{"formula": "Y4C2O", "sg": "Imma", "xc": "DFT (r2SCAN)", "formation energy [eV per atom]": -1.26}
{"formula": "Cs5Np2F12", "sg": "P-1", "xc": "r2SCAN+U", "formation energy [eV per atom]": -3.48}
{"formula": "CsBaNbS4", "sg": "P21/m", "xc": "r2SCAN+rVV10", "formation energy [eV per atom]": -1.71}
{"formula": "AgGaP2S6", "sg": "Pbca", "xc": "r2SCAN+rVV10", "formation energy [eV per atom]": -0.42}
{"formula": "Hg3FeO2F6", "sg": "R-3m", "xc": "r2SCAN+U+rVV10", "formation energy [eV per atom]": -1.56}
{"formula": "Nb2Fe3Sn", "sg": "P63/mmc", "xc": "DFT (r2SCAN)", "formation energy [eV per atom]": -0.05}
{"formula": "YScHf", "sg": "Cmcm", "xc": "DFT (r2SCAN)", "formation energy [eV per atom]": 0.11}
{"formula": "Ca5TiSn4(BO3)10", "sg": "P-1", "xc": "DFT (r2SCAN)", "formation energy [eV per atom]": -2.71}
{"formula": "Sr2CaMoN4", "sg": "Pmn21", "xc": "DFT (r2SCAN)", "formation energy [eV per atom]": -1.09}
{"formula": "BaNiF5", "sg": "Immm", "xc": "r2SCAN+U", "formation energy [eV per atom]": -2.93}
{"formula": "Ca4Ni13C4", "sg": "Cmmm", "xc": "DFT (r2SCAN)", "formation energy [eV per atom]": -0.13}
{"formula": "TlV(SO4)2", "sg": "P-3", "xc": "r2SCAN+U", "formation energy [eV per atom]": -1.78}
{"formula": "Tl2RuCl6", "sg": "I4/mmm", "xc": "r2SCAN+rVV10", "formation energy [eV per atom]": -1.07}
{"formula": "SrY2Zn6", "sg": "P6/mmm", "xc": "DFT (r2SCAN)", "formation energy [eV per atom]": -0.34}
{"formula": "MgNiPt2", "sg": "P4/mmm", "xc": "DFT (r2SCAN)", "formation energy [eV per atom]": -0.47}
{"formula": "HfMnAs2", "sg": "P-6m2", "xc": "DFT (r2SCAN)", "formation energy [eV per atom]": -0.74}